Computed values

Formula & Space group & Functional & Wavelength (dip in reflectance) [nm] & Reflectance (dip in reflectance) [%] \\
\hline
Mg$_3$Ir$_3$Cu$_2$B & P$\bar{6}$2m, no. 189 & r2SCAN & 470 & 46 \\
Sc$_4$NBrCl$_4$ & C2/m, no. 12 & r2SCAN & 650 & 30 \\
ScZrP & P$\bar{6}$2m, no. 189 & r2SCAN & 420 & 36 \\
Ba$_3$Pt$_4$Zn$_4$ & I$\bar{4}$3m, no. 217 & r2SCAN & 720 & 40 \\